DFT results

ZrSiC₂ (P3m1) (biaxially strained by -4.5% in the (0001) plane) was studied in DFT-PBE, where its volume equals 13 Å³ per atom. TiBr₂ (Fm3̄m) was studied in MS2, where its volume equals 25 Å³ per atom. Al₄P₃N (P4̄3m) was studied in DFT-PBEsol, where its volume equals 17 Å³ per atom. Within DFT-PBEsol, K4HF3 (Pm-3m) is found to have a volume of 19 Å³ per atom.